Relaxed structures from a DFT study of a free-standing 1.2 nm diameter [100] nanowire of TaP (I41md); 24 atoms per repeat

They can include metastable forms, forms that only their symmetry keeps from distorting, and reference structures, such as a clean host or a free molecule. Many lattices were held, and may come from another functional.

A wire (12 P and 12 Ta atoms, spin-polarized), relaxed in r2SCAN:
24
Lattice="3.3248 0 0 0 22.8 0 0 -11.4 19.7454" pbc="T F F"
P 0 4.923 4.912
P 0 8.285 5.055
Ta 1.662 6.594 6.046
Ta 1.662 3.719 6.259
Ta 1.662 9.62 6.297
P 0 2.999 7.943
P 0 6.485 7.96
P 0 9.793 8.068
Ta 1.662 11.34 8.841
Ta 1.662 4.825 8.888
Ta 1.662 8.119 8.937
Ta 1.662 1.573 9.136
P 1.662 -0.15 10.746
P 1.662 6.515 10.821
P 1.662 9.877 10.788
P 1.662 3.208 10.872
Ta 0 1.525 11.797
Ta 0 4.882 11.785
Ta 0 8.201 11.751
P 1.662 4.887 13.677
P 1.662 8.175 13.703
P 1.662 1.615 13.753
Ta 0 6.519 14.442
Ta 0 3.269 14.469
